Relaxed structures from a DFT study of an adlayer of Cp on Al/Cu-terminated η2-CuAl(001) (axes b < c < a)

They can include metastable forms and reference structures, such as a clean host or a free molecule. Learned potentials proposed many of the starting structures, and made any amorphous part.

A slab (Al60C5Cu55H5), relaxed in rev-vdW-DF2 with the first 80 atoms held:
125
Lattice="11.861 0 0 -5.7262 10.3872 0 0 0 30" pbc="T T F"
Al 3.222 1.439 6
Cu 5.719 1.651 6.026
Al -0.295 3.516 6
Cu 2.202 3.728 6.026
Al 8.048 5.594 6
Cu -1.315 5.806 6.026
Al 4.531 7.671 6
Cu 7.028 7.883 6.026
Al 1.013 9.749 6
Cu 3.511 9.961 6.026
Al 8.217 1.863 6.053
Al 4.699 3.94 6.053
Al 1.182 6.018 6.053
Al -2.335 8.095 6.053
Al 6.008 10.173 6.053
Cu 1.074 1.818 7.314
Cu 9.417 3.895 7.314
Cu 5.9 5.973 7.314
Cu 2.382 8.05 7.314
Cu -1.135 10.128 7.314
Cu 10.333 1.429 7.399
Cu 6.815 3.507 7.399
Cu 3.298 5.584 7.399
Cu -0.219 7.662 7.399
Cu -3.737 9.739 7.399
Al 5.745 1.694 8.638
Al 2.228 3.772 8.638
Al -1.29 5.849 8.638
Al 7.054 7.926 8.638
Al 3.536 10.004 8.638
Al 2.954 0.985 8.86
Al -0.563 3.063 8.86
Al 7.78 5.14 8.86
Al 4.263 7.217 8.86
Al 0.745 9.295 8.86
Al 0.163 0.276 9.083
Al 8.507 2.353 9.083
Al 4.989 4.431 9.083
Al 1.472 6.508 9.083
Al -2.046 8.586 9.083
Cu 7.436 0.541 10.321
Cu 3.919 2.618 10.321
Cu 0.401 4.696 10.321
Cu -3.116 6.773 10.321
Cu 5.227 8.851 10.321
Cu 4.834 0.152 10.406
Cu 1.317 2.229 10.406
Cu -2.201 4.307 10.406
Cu 6.143 6.384 10.406
Cu 2.625 8.462 10.406
Al 9.552 0.107 11.668
Cu 0.189 0.319 11.694
Al 2.686 0.531 11.72
Al 6.035 2.185 11.668
Cu 8.532 2.397 11.694
Al -0.832 2.608 11.72
Al 2.517 4.262 11.668
Cu 5.015 4.474 11.694
Al 7.512 4.686 11.72
Al -1 6.34 11.668
Cu 1.497 6.551 11.694
Al 3.995 6.763 11.72
Al -4.518 8.417 11.668
Cu -2.02 8.629 11.694
Al 0.477 8.841 11.72
Cu 7.404 0.486 12.982
Cu 3.886 2.564 12.982
Cu 0.369 4.641 12.982
Cu -3.148 6.718 12.982
Cu 5.195 8.796 12.982
Cu 4.802 0.097 13.067
Cu 1.284 2.175 13.067
Cu -2.233 4.252 13.067
Cu 6.111 6.33 13.067
Cu 2.593 8.407 13.067
Al 0.214 0.362 14.305
Al 8.557 2.44 14.305
Al 5.04 4.517 14.305
Al 1.523 6.595 14.305
Al -1.995 8.672 14.305
Al 5.783 1.758 14.524
Al 2.268 3.845 14.53
Al 3.582 10.075 14.53
Al -1.242 5.864 14.576
Al 7.043 7.976 14.576
Al 2.987 1.035 14.741
Al 7.787 5.151 14.695
Al 0.773 9.348 14.741
Al -0.502 3.09 14.754
Al 4.257 7.285 14.754
Cu -2.896 7.146 15.986
Cu -0.322 7.555 16.02
Cu -3.78 9.598 16.02
Cu 10.25 1.299 16.068
Cu 6.722 3.348 16.059
Cu 3.224 5.448 16.068
Cu 7.689 0.977 16.182
Cu 4.178 3.051 16.182
Cu 0.645 5.163 16.207
Cu 5.518 9.29 16.207
Al 0.588 0.988 17.105
Al 8.957 3.129 17.099
Al 5.45 5.2 17.099
Al 1.89 7.224 17.105
Cu 3.032 1.105 17.239
Cu 7.869 5.292 17.158
Cu 0.812 9.421 17.239
Al 5.456 1.206 17.256
Cu -0.485 3.266 17.256
Al 1.994 3.386 17.299
Cu 4.403 7.384 17.256
Al 3.311 9.613 17.299
Al -1.763 9.064 17.525
Al -1.477 5.678 17.552
Al 6.994 7.68 17.552
C -2.331 8.104 19.24
C -1.757 6.684 19.393
C -3.851 7.922 19.393
H -0.766 6.629 19.87
H -4.378 8.763 19.869
C -2.838 5.903 20.017
C 7.846 6.598 20.017
H -1.952 8.746 20.061
H 9.139 4.879 20.379
H 6.894 6.206 20.378

A slab (Al60C5Cu55H5), relaxed in rev-vdW-DF2 with the first 80 atoms held:
125
Lattice="11.861 0 0 -5.7262 10.3872 0 0 0 30" pbc="T T F"
Al 3.222 1.439 6
Cu 5.719 1.651 6.026
Al -0.295 3.516 6
Cu 2.202 3.728 6.026
Al 8.048 5.594 6
Cu -1.315 5.806 6.026
Al 4.531 7.671 6
Cu 7.028 7.883 6.026
Al 1.013 9.749 6
Cu 3.511 9.961 6.026
Al 8.217 1.863 6.053
Al 4.699 3.94 6.053
Al 1.182 6.018 6.053
Al -2.335 8.095 6.053
Al 6.008 10.173 6.053
Cu 1.074 1.818 7.314
Cu 9.417 3.895 7.314
Cu 5.9 5.973 7.314
Cu 2.382 8.05 7.314
Cu -1.135 10.128 7.314
Cu 10.333 1.429 7.399
Cu 6.815 3.507 7.399
Cu 3.298 5.584 7.399
Cu -0.219 7.662 7.399
Cu -3.737 9.739 7.399
Al 5.745 1.694 8.638
Al 2.228 3.772 8.638
Al -1.29 5.849 8.638
Al 7.054 7.926 8.638
Al 3.536 10.004 8.638
Al 2.954 0.985 8.86
Al -0.563 3.063 8.86
Al 7.78 5.14 8.86
Al 4.263 7.217 8.86
Al 0.745 9.295 8.86
Al 0.163 0.276 9.083
Al 8.507 2.353 9.083
Al 4.989 4.431 9.083
Al 1.472 6.508 9.083
Al -2.046 8.586 9.083
Cu 7.436 0.541 10.321
Cu 3.919 2.618 10.321
Cu 0.401 4.696 10.321
Cu -3.116 6.773 10.321
Cu 5.227 8.851 10.321
Cu 4.834 0.152 10.406
Cu 1.317 2.229 10.406
Cu -2.201 4.307 10.406
Cu 6.143 6.384 10.406
Cu 2.625 8.462 10.406
Al 9.552 0.107 11.668
Cu 0.189 0.319 11.694
Al 2.686 0.531 11.72
Al 6.035 2.185 11.668
Cu 8.532 2.397 11.694
Al -0.832 2.608 11.72
Al 2.517 4.262 11.668
Cu 5.015 4.474 11.694
Al 7.512 4.686 11.72
Al -1 6.34 11.668
Cu 1.497 6.551 11.694
Al 3.995 6.763 11.72
Al -4.518 8.417 11.668
Cu -2.02 8.629 11.694
Al 0.477 8.841 11.72
Cu 7.404 0.486 12.982
Cu 3.886 2.564 12.982
Cu 0.369 4.641 12.982
Cu -3.148 6.718 12.982
Cu 5.195 8.796 12.982
Cu 4.802 0.097 13.067
Cu 1.284 2.175 13.067
Cu -2.233 4.252 13.067
Cu 6.111 6.33 13.067
Cu 2.593 8.407 13.067
Al 0.214 0.362 14.305
Al 8.557 2.44 14.305
Al 5.04 4.517 14.305
Al 1.523 6.595 14.305
Al -1.995 8.672 14.305
Al 2.27 3.84 14.527
Al -1.25 5.918 14.529
Al 7.095 7.993 14.534
Al 3.582 10.078 14.525
Al 5.761 1.736 14.56
Al 2.951 1.045 14.743
Al 7.811 5.19 14.726
Al 0.795 9.316 14.732
Al -0.54 3.11 14.766
Al 4.293 7.265 14.763
Cu 6.748 3.375 16.012
Cu 7.668 0.967 16.113
Cu 10.215 1.303 16.11
Cu 3.22 5.435 16.086
Cu -0.307 7.529 16.07
Cu -3.812 9.606 16.073
Cu 4.187 3.042 16.157
Cu 0.65 5.12 16.17
Cu -2.847 7.232 16.188
Cu 5.478 9.286 16.17
Al 0.586 0.995 17.11
Al 1.888 7.227 17.11
Al -1.586 9.366 17.123
Cu 3.07 1.158 17.247
Al 5.406 5.077 17.195
Cu 7.866 5.296 17.203
Cu 0.84 9.467 17.227
Cu -0.517 3.202 17.281
Al 1.994 3.378 17.3
Al -1.55 5.413 17.261
Cu 4.355 7.35 17.271
Al 6.811 7.524 17.282
Al 3.294 9.617 17.29
Al 8.805 2.98 17.35
Al 5.62 1.455 17.522
C 6.187 2.056 19.511
C 7.632 2.214 19.624
H 8.343 1.388 19.663
C 5.631 3.368 19.78
H 5.711 1.158 19.929
H 4.566 3.585 19.852
C 7.91 3.558 19.881
C 6.668 4.274 19.958
H 8.895 3.983 20.066
H 6.567 5.337 20.166

A slab (Al60C5Cu55H5), relaxed in rev-vdW-DF2 with the first 80 atoms held:
125
Lattice="11.861 0 0 -5.7262 10.3872 0 0 0 30" pbc="T T F"
Al 3.222 1.439 6
Cu 5.719 1.651 6.026
Al -0.295 3.516 6
Cu 2.202 3.728 6.026
Al 8.048 5.594 6
Cu -1.315 5.806 6.026
Al 4.531 7.671 6
Cu 7.028 7.883 6.026
Al 1.013 9.749 6
Cu 3.511 9.961 6.026
Al 8.217 1.863 6.053
Al 4.699 3.94 6.053
Al 1.182 6.018 6.053
Al -2.335 8.095 6.053
Al 6.008 10.173 6.053
Cu 1.074 1.818 7.314
Cu 9.417 3.895 7.314
Cu 5.9 5.973 7.314
Cu 2.382 8.05 7.314
Cu -1.135 10.128 7.314
Cu 10.333 1.429 7.399
Cu 6.815 3.507 7.399
Cu 3.298 5.584 7.399
Cu -0.219 7.662 7.399
Cu -3.737 9.739 7.399
Al 5.745 1.694 8.638
Al 2.228 3.772 8.638
Al -1.29 5.849 8.638
Al 7.054 7.926 8.638
Al 3.536 10.004 8.638
Al 2.954 0.985 8.86
Al -0.563 3.063 8.86
Al 7.78 5.14 8.86
Al 4.263 7.217 8.86
Al 0.745 9.295 8.86
Al 0.163 0.276 9.083
Al 8.507 2.353 9.083
Al 4.989 4.431 9.083
Al 1.472 6.508 9.083
Al -2.046 8.586 9.083
Cu 7.436 0.541 10.321
Cu 3.919 2.618 10.321
Cu 0.401 4.696 10.321
Cu -3.116 6.773 10.321
Cu 5.227 8.851 10.321
Cu 4.834 0.152 10.406
Cu 1.317 2.229 10.406
Cu -2.201 4.307 10.406
Cu 6.143 6.384 10.406
Cu 2.625 8.462 10.406
Al 9.552 0.107 11.668
Cu 0.189 0.319 11.694
Al 2.686 0.531 11.72
Al 6.035 2.185 11.668
Cu 8.532 2.397 11.694
Al -0.832 2.608 11.72
Al 2.517 4.262 11.668
Cu 5.015 4.474 11.694
Al 7.512 4.686 11.72
Al -1 6.34 11.668
Cu 1.497 6.551 11.694
Al 3.995 6.763 11.72
Al -4.518 8.417 11.668
Cu -2.02 8.629 11.694
Al 0.477 8.841 11.72
Cu 7.404 0.486 12.982
Cu 3.886 2.564 12.982
Cu 0.369 4.641 12.982
Cu -3.148 6.718 12.982
Cu 5.195 8.796 12.982
Cu 4.802 0.097 13.067
Cu 1.284 2.175 13.067
Cu -2.233 4.252 13.067
Cu 6.111 6.33 13.067
Cu 2.593 8.407 13.067
Al 0.214 0.362 14.305
Al 8.557 2.44 14.305
Al 5.04 4.517 14.305
Al 1.523 6.595 14.305
Al -1.995 8.672 14.305
Al 5.783 1.755 14.531
Al 2.27 3.842 14.531
Al -1.233 5.913 14.523
Al 3.583 10.071 14.529
Al 7.063 7.986 14.551
Al 2.979 1.034 14.734
Al 7.808 5.16 14.711
Al -0.526 3.113 14.764
Al 4.274 7.284 14.765
Al 0.773 9.338 14.754
Cu -3.793 9.597 16.034
Cu 10.251 1.291 16.07
Cu 6.729 3.357 16.066
Cu 3.227 5.448 16.074
Cu -2.884 7.178 16.067
Cu -0.328 7.538 16.08
Cu 7.681 0.964 16.18
Cu 4.185 3.051 16.182
Cu 0.66 5.144 16.196
Cu 5.518 9.287 16.225
Al 0.593 0.991 17.105
Al 8.933 3.075 17.114
Al 5.441 5.184 17.107
Al 1.9 7.224 17.114
Cu 3.036 1.117 17.226
Cu 7.876 5.29 17.189
Al 5.459 1.21 17.264
Cu -0.476 3.235 17.272
Al 2.004 3.376 17.3
Al -1.525 5.513 17.322
Cu 4.4 7.383 17.28
Cu 0.799 9.419 17.263
Al 3.299 9.607 17.301
Al 6.947 7.61 17.468
Al -1.772 9.102 17.456
C -2.429 8.595 19.487
C -3.862 8.331 19.603
H -4.625 9.109 19.664
H -2.029 9.565 19.813
H -0.694 7.238 19.928
C -1.774 7.365 19.855
C 7.839 6.991 19.997
C -2.737 6.39 20.113
H 6.889 6.496 20.197
H -2.546 5.353 20.382

A slab (Al60C5Cu55H5), relaxed in rev-vdW-DF2 with the first 80 atoms held:
125
Lattice="11.861 0 0 -5.7262 10.3872 0 0 0 30" pbc="T T F"
Al 3.222 1.439 6
Cu 5.719 1.651 6.026
Al -0.295 3.516 6
Cu 2.202 3.728 6.026
Al 8.048 5.594 6
Cu -1.315 5.806 6.026
Al 4.531 7.671 6
Cu 7.028 7.883 6.026
Al 1.013 9.749 6
Cu 3.511 9.961 6.026
Al 8.217 1.863 6.053
Al 4.699 3.94 6.053
Al 1.182 6.018 6.053
Al -2.335 8.095 6.053
Al 6.008 10.173 6.053
Cu 1.074 1.818 7.314
Cu 9.417 3.895 7.314
Cu 5.9 5.973 7.314
Cu 2.382 8.05 7.314
Cu -1.135 10.128 7.314
Cu 10.333 1.429 7.399
Cu 6.815 3.507 7.399
Cu 3.298 5.584 7.399
Cu -0.219 7.662 7.399
Cu -3.737 9.739 7.399
Al 5.745 1.694 8.638
Al 2.228 3.772 8.638
Al -1.29 5.849 8.638
Al 7.054 7.926 8.638
Al 3.536 10.004 8.638
Al 2.954 0.985 8.86
Al -0.563 3.063 8.86
Al 7.78 5.14 8.86
Al 4.263 7.217 8.86
Al 0.745 9.295 8.86
Al 0.163 0.276 9.083
Al 8.507 2.353 9.083
Al 4.989 4.431 9.083
Al 1.472 6.508 9.083
Al -2.046 8.586 9.083
Cu 7.436 0.541 10.321
Cu 3.919 2.618 10.321
Cu 0.401 4.696 10.321
Cu -3.116 6.773 10.321
Cu 5.227 8.851 10.321
Cu 4.834 0.152 10.406
Cu 1.317 2.229 10.406
Cu -2.201 4.307 10.406
Cu 6.143 6.384 10.406
Cu 2.625 8.462 10.406
Al 9.552 0.107 11.668
Cu 0.189 0.319 11.694
Al 2.686 0.531 11.72
Al 6.035 2.185 11.668
Cu 8.532 2.397 11.694
Al -0.832 2.608 11.72
Al 2.517 4.262 11.668
Cu 5.015 4.474 11.694
Al 7.512 4.686 11.72
Al -1 6.34 11.668
Cu 1.497 6.551 11.694
Al 3.995 6.763 11.72
Al -4.518 8.417 11.668
Cu -2.02 8.629 11.694
Al 0.477 8.841 11.72
Cu 7.404 0.486 12.982
Cu 3.886 2.564 12.982
Cu 0.369 4.641 12.982
Cu -3.148 6.718 12.982
Cu 5.195 8.796 12.982
Cu 4.802 0.097 13.067
Cu 1.284 2.175 13.067
Cu -2.233 4.252 13.067
Cu 6.111 6.33 13.067
Cu 2.593 8.407 13.067
Al 0.214 0.362 14.305
Al 8.557 2.44 14.305
Al 5.04 4.517 14.305
Al 1.523 6.595 14.305
Al -1.995 8.672 14.305
Al 5.781 1.772 14.516
Al 2.268 3.843 14.518
Al -1.247 5.919 14.518
Al 7.105 7.996 14.516
Al 3.55 10.027 14.577
Al -0.53 3.12 14.736
Al 4.306 7.231 14.731
Al 0.736 9.339 14.731
Al 2.971 1.023 14.759
Al 7.805 5.173 14.759
Cu 10.265 1.314 15.963
Cu 7.68 0.921 16.07
Cu 6.765 3.324 16.099
Cu 3.208 5.437 16.071
Cu -0.304 7.511 16.071
Cu 5.443 9.248 16.07
Cu -3.872 9.606 16.099
Cu 4.159 3.028 16.155
Cu 0.662 5.137 16.17
Cu -2.873 7.182 16.155
Al 5.406 5.118 17.107
Al 1.924 7.274 17.121
Al -1.645 9.282 17.107
Cu -0.493 3.182 17.216
Al 1.932 3.28 17.221
Al -1.578 5.353 17.221
Cu 4.354 7.381 17.229
Cu 0.844 9.454 17.229
Cu 2.982 1.102 17.266
Al 5.513 1.291 17.277
Cu 7.869 5.221 17.266
Al 6.813 7.529 17.276
Al 0.368 0.776 17.509
Al 8.845 2.774 17.509
Al 3.405 9.781 17.569
C 9.722 0.394 19.255
C 11.25 0.575 19.372
C 9.143 1.82 19.372
C -0.431 1.936 19.895
H 8.179 1.896 19.897
C 10.248 2.635 19.895
H 6.055 10.155 19.897
H 3.631 10.164 20.1
H 0.527 2.347 20.22
H -1.716 3.672 20.22

A slab (Al60C5Cu55H5), relaxed in rev-vdW-DF2 with the first 80 atoms held:
125
Lattice="11.861 0 0 -5.7262 10.3872 0 0 0 30" pbc="T T F"
Al 3.222 1.439 6
Cu 5.719 1.651 6.026
Al -0.295 3.516 6
Cu 2.202 3.728 6.026
Al 8.048 5.594 6
Cu -1.315 5.806 6.026
Al 4.531 7.671 6
Cu 7.028 7.883 6.026
Al 1.013 9.749 6
Cu 3.511 9.961 6.026
Al 8.217 1.863 6.053
Al 4.699 3.94 6.053
Al 1.182 6.018 6.053
Al -2.335 8.095 6.053
Al 6.008 10.173 6.053
Cu 1.074 1.818 7.314
Cu 9.417 3.895 7.314
Cu 5.9 5.973 7.314
Cu 2.382 8.05 7.314
Cu -1.135 10.128 7.314
Cu 10.333 1.429 7.399
Cu 6.815 3.507 7.399
Cu 3.298 5.584 7.399
Cu -0.219 7.662 7.399
Cu -3.737 9.739 7.399
Al 5.745 1.694 8.638
Al 2.228 3.772 8.638
Al -1.29 5.849 8.638
Al 7.054 7.926 8.638
Al 3.536 10.004 8.638
Al 2.954 0.985 8.86
Al -0.563 3.063 8.86
Al 7.78 5.14 8.86
Al 4.263 7.217 8.86
Al 0.745 9.295 8.86
Al 0.163 0.276 9.083
Al 8.507 2.353 9.083
Al 4.989 4.431 9.083
Al 1.472 6.508 9.083
Al -2.046 8.586 9.083
Cu 7.436 0.541 10.321
Cu 3.919 2.618 10.321
Cu 0.401 4.696 10.321
Cu -3.116 6.773 10.321
Cu 5.227 8.851 10.321
Cu 4.834 0.152 10.406
Cu 1.317 2.229 10.406
Cu -2.201 4.307 10.406
Cu 6.143 6.384 10.406
Cu 2.625 8.462 10.406
Al 9.552 0.107 11.668
Cu 0.189 0.319 11.694
Al 2.686 0.531 11.72
Al 6.035 2.185 11.668
Cu 8.532 2.397 11.694
Al -0.832 2.608 11.72
Al 2.517 4.262 11.668
Cu 5.015 4.474 11.694
Al 7.512 4.686 11.72
Al -1 6.34 11.668
Cu 1.497 6.551 11.694
Al 3.995 6.763 11.72
Al -4.518 8.417 11.668
Cu -2.02 8.629 11.694
Al 0.477 8.841 11.72
Cu 7.404 0.486 12.982
Cu 3.886 2.564 12.982
Cu 0.369 4.641 12.982
Cu -3.148 6.718 12.982
Cu 5.195 8.796 12.982
Cu 4.802 0.097 13.067
Cu 1.284 2.175 13.067
Cu -2.233 4.252 13.067
Cu 6.111 6.33 13.067
Cu 2.593 8.407 13.067
Al 0.214 0.362 14.305
Al 8.557 2.44 14.305
Al 5.04 4.517 14.305
Al 1.523 6.595 14.305
Al -1.995 8.672 14.305
Al 2.27 3.839 14.527
Al -1.25 5.918 14.528
Al 7.095 7.992 14.534
Al 3.583 10.079 14.523
Al 5.761 1.736 14.561
Al 2.952 1.045 14.744
Al 7.811 5.19 14.728
Al 0.795 9.315 14.731
Al -0.54 3.109 14.765
Al 4.293 7.266 14.763
Cu 6.751 3.373 16.015
Cu 7.668 0.967 16.112
Cu 10.215 1.303 16.11
Cu 3.219 5.436 16.083
Cu -0.307 7.528 16.069
Cu -3.811 9.606 16.074
Cu 4.188 3.043 16.161
Cu 0.65 5.119 16.17
Cu -2.847 7.231 16.189
Cu 5.479 9.286 16.17
Al 0.587 0.995 17.11
Al 1.888 7.226 17.11
Al -1.585 9.366 17.123
Cu 3.071 1.159 17.248
Al 5.408 5.085 17.18
Cu 7.867 5.295 17.206
Cu 0.839 9.467 17.226
Cu -0.514 3.202 17.279
Al 1.995 3.378 17.301
Al -1.549 5.411 17.26
Cu 4.355 7.351 17.27
Al 6.813 7.525 17.285
Al 3.294 9.616 17.285
Al 8.807 2.977 17.36
Al 5.621 1.454 17.526
C 6.198 2.041 19.518
H 8.329 1.296 19.643
C 7.648 2.146 19.62
C 5.693 3.374 19.795
H 5.692 1.16 19.935
C 7.978 3.479 19.874
H 4.636 3.63 19.874
C 6.763 4.239 19.966
H 8.98 3.864 20.06
H 6.704 5.306 20.173

A slab (Al60C10Cu55H10), relaxed in rev-vdW-DF2 with the first 80 atoms held:
135
Lattice="11.861 0 0 -5.7262 10.3872 0 0 0 30" pbc="T T F"
Al 3.222 1.439 6
Cu 5.719 1.651 6.026
Al -0.295 3.516 6
Cu 2.202 3.728 6.026
Al 8.048 5.594 6
Cu -1.315 5.806 6.026
Al 4.531 7.671 6
Cu 7.028 7.883 6.026
Al 1.013 9.749 6
Cu 3.511 9.961 6.026
Al 8.217 1.863 6.053
Al 4.699 3.94 6.053
Al 1.182 6.018 6.053
Al -2.335 8.095 6.053
Al 6.008 10.173 6.053
Cu 1.074 1.818 7.314
Cu 9.417 3.895 7.314
Cu 5.9 5.973 7.314
Cu 2.382 8.05 7.314
Cu -1.135 10.128 7.314
Cu 10.333 1.429 7.399
Cu 6.815 3.507 7.399
Cu 3.298 5.584 7.399
Cu -0.219 7.662 7.399
Cu -3.737 9.739 7.399
Al 5.745 1.694 8.638
Al 2.228 3.772 8.638
Al -1.29 5.849 8.638
Al 7.054 7.926 8.638
Al 3.536 10.004 8.638
Al 2.954 0.985 8.86
Al -0.563 3.063 8.86
Al 7.78 5.14 8.86
Al 4.263 7.217 8.86
Al 0.745 9.295 8.86
Al 0.163 0.276 9.083
Al 8.507 2.353 9.083
Al 4.989 4.431 9.083
Al 1.472 6.508 9.083
Al -2.046 8.586 9.083
Cu 7.436 0.541 10.321
Cu 3.919 2.618 10.321
Cu 0.401 4.696 10.321
Cu -3.116 6.773 10.321
Cu 5.227 8.851 10.321
Cu 4.834 0.152 10.406
Cu 1.317 2.229 10.406
Cu -2.201 4.307 10.406
Cu 6.143 6.384 10.406
Cu 2.625 8.462 10.406
Al 9.552 0.107 11.668
Cu 0.189 0.319 11.694
Al 2.686 0.531 11.72
Al 6.035 2.185 11.668
Cu 8.532 2.397 11.694
Al -0.832 2.608 11.72
Al 2.517 4.262 11.668
Cu 5.015 4.474 11.694
Al 7.512 4.686 11.72
Al -1 6.34 11.668
Cu 1.497 6.551 11.694
Al 3.995 6.763 11.72
Al -4.518 8.417 11.668
Cu -2.02 8.629 11.694
Al 0.477 8.841 11.72
Cu 7.404 0.486 12.982
Cu 3.886 2.564 12.982
Cu 0.369 4.641 12.982
Cu -3.148 6.718 12.982
Cu 5.195 8.796 12.982
Cu 4.802 0.097 13.067
Cu 1.284 2.175 13.067
Cu -2.233 4.252 13.067
Cu 6.111 6.33 13.067
Cu 2.593 8.407 13.067
Al 0.214 0.362 14.305
Al 8.557 2.44 14.305
Al 5.04 4.517 14.305
Al 1.523 6.595 14.305
Al -1.995 8.672 14.305
Al 2.273 3.849 14.535
Al 5.723 1.726 14.58
Al -1.251 5.845 14.58
Al 7.038 7.982 14.579
Al 3.593 10.017 14.579
Al 2.949 1.045 14.734
Al -0.509 3.087 14.734
Al 7.784 5.147 14.671
Al 4.285 7.256 14.744
Al 0.749 9.302 14.671
Cu 7.645 0.898 15.982
Cu 10.229 1.321 16.026
Cu 6.754 3.339 16.005
Cu -2.904 7.129 15.982
Cu -0.336 7.527 16.005
Cu -3.781 9.595 16.026
Cu 3.223 5.457 16.074
Cu 4.209 3.064 16.217
Cu 0.652 5.165 16.216
Cu 5.507 9.323 16.249
Al 0.599 1.014 17.076
Al 5.484 5.216 17.066
Cu 7.931 5.195 17.12
Al 1.921 7.321 17.066
Cu 0.722 9.453 17.121
Cu 3.133 1.089 17.217
Cu -0.558 3.269 17.217
Cu 4.386 7.426 17.247
Al 1.986 3.362 17.278
Al 5.65 1.405 17.54
Al 8.801 2.842 17.517
Al -1.497 5.626 17.538
Al 6.99 7.633 17.524
Al -1.76 9.078 17.517
Al 3.311 9.806 17.524
C 8.216 1.863 19.231
C -2.334 8.093 19.231
C 8.759 0.443 19.394
C 6.707 1.71 19.398
C -1.737 6.699 19.397
C -3.839 7.88 19.395
H 9.767 0.355 19.826
H 6.167 2.573 19.815
H -0.719 6.644 19.812
H -4.404 8.718 19.828
C 6.511 0.401 20.02
H 8.617 2.504 20.045
C -2.786 5.892 20.018
C 7.877 6.563 20.015
H -1.966 8.755 20.044
C 1.951 10.066 20.015
H 5.549 0.027 20.379
H -2.648 4.87 20.377
H 6.93 6.147 20.365
H 2.047 9.036 20.366

A slab (Al60C10Cu55H10), relaxed in rev-vdW-DF2 with the first 80 atoms held:
135
Lattice="11.861 0 0 -5.7262 10.3872 0 0 0 30" pbc="T T F"
Al 3.222 1.439 6
Cu 5.719 1.651 6.026
Al -0.295 3.516 6
Cu 2.202 3.728 6.026
Al 8.048 5.594 6
Cu -1.315 5.806 6.026
Al 4.531 7.671 6
Cu 7.028 7.883 6.026
Al 1.013 9.749 6
Cu 3.511 9.961 6.026
Al 8.217 1.863 6.053
Al 4.699 3.94 6.053
Al 1.182 6.018 6.053
Al -2.335 8.095 6.053
Al 6.008 10.173 6.053
Cu 1.074 1.818 7.314
Cu 9.417 3.895 7.314
Cu 5.9 5.973 7.314
Cu 2.382 8.05 7.314
Cu -1.135 10.128 7.314
Cu 10.333 1.429 7.399
Cu 6.815 3.507 7.399
Cu 3.298 5.584 7.399
Cu -0.219 7.662 7.399
Cu -3.737 9.739 7.399
Al 5.745 1.694 8.638
Al 2.228 3.772 8.638
Al -1.29 5.849 8.638
Al 7.054 7.926 8.638
Al 3.536 10.004 8.638
Al 2.954 0.985 8.86
Al -0.563 3.063 8.86
Al 7.78 5.14 8.86
Al 4.263 7.217 8.86
Al 0.745 9.295 8.86
Al 0.163 0.276 9.083
Al 8.507 2.353 9.083
Al 4.989 4.431 9.083
Al 1.472 6.508 9.083
Al -2.046 8.586 9.083
Cu 7.436 0.541 10.321
Cu 3.919 2.618 10.321
Cu 0.401 4.696 10.321
Cu -3.116 6.773 10.321
Cu 5.227 8.851 10.321
Cu 4.834 0.152 10.406
Cu 1.317 2.229 10.406
Cu -2.201 4.307 10.406
Cu 6.143 6.384 10.406
Cu 2.625 8.462 10.406
Al 9.552 0.107 11.668
Cu 0.189 0.319 11.694
Al 2.686 0.531 11.72
Al 6.035 2.185 11.668
Cu 8.532 2.397 11.694
Al -0.832 2.608 11.72
Al 2.517 4.262 11.668
Cu 5.015 4.474 11.694
Al 7.512 4.686 11.72
Al -1 6.34 11.668
Cu 1.497 6.551 11.694
Al 3.995 6.763 11.72
Al -4.518 8.417 11.668
Cu -2.02 8.629 11.694
Al 0.477 8.841 11.72
Cu 7.404 0.486 12.982
Cu 3.886 2.564 12.982
Cu 0.369 4.641 12.982
Cu -3.148 6.718 12.982
Cu 5.195 8.796 12.982
Cu 4.802 0.097 13.067
Cu 1.284 2.175 13.067
Cu -2.233 4.252 13.067
Cu 6.111 6.33 13.067
Cu 2.593 8.407 13.067
Al 0.214 0.362 14.305
Al 8.557 2.44 14.305
Al 5.04 4.517 14.305
Al 1.523 6.595 14.305
Al -1.995 8.672 14.305
Al 5.78 1.768 14.521
Al 2.268 3.844 14.534
Al -1.234 5.917 14.518
Al 7.066 7.988 14.544
Al 3.579 10.034 14.557
Al 2.976 1.03 14.735
Al -0.531 3.113 14.734
Al 7.806 5.155 14.727
Al 4.296 7.257 14.748
Al 0.738 9.331 14.718
Cu 10.242 1.306 16.016
Cu -3.793 9.583 16.046
Cu 7.67 0.926 16.078
Cu 6.755 3.322 16.109
Cu 3.225 5.458 16.073
Cu -2.893 7.158 16.076
Cu -0.324 7.528 16.078
Cu 4.183 3.047 16.168
Cu 0.671 5.156 16.198
Cu 5.498 9.291 16.207
Al 0.561 0.965 17.116
Al 5.44 5.184 17.094
Al 1.934 7.289 17.112
Cu 3.03 1.105 17.222
Al 5.47 1.213 17.249
Cu -0.477 3.215 17.216
Cu 7.887 5.221 17.22
Cu 0.8 9.431 17.207
Al 1.999 3.361 17.283
Al -1.556 5.431 17.264
Cu 4.386 7.416 17.262
Al 8.887 2.867 17.408
Al 6.923 7.579 17.444
Al -1.755 9.088 17.46
Al 3.359 9.789 17.496
C 9.037 0.378 19.521
C 8.79 1.82 19.535
C -2.296 8.595 19.511
C -3.745 8.567 19.632
H -4.383 9.448 19.581
H 7.796 2.255 19.672
H -1.743 9.482 19.847
H 2.522 10.053 19.787
C 10.404 0.196 19.894
C 10.01 2.44 19.902
C -1.851 7.265 19.881
H -1.698 3.508 20.048
H -0.806 6.964 19.962
C 7.725 7.271 19.985
H 5.164 9.614 20.008
C 11.007 1.448 20.061
C -2.958 6.469 20.131
H 6.706 6.944 20.193
H 0.191 1.635 20.305
H -2.952 5.416 20.404
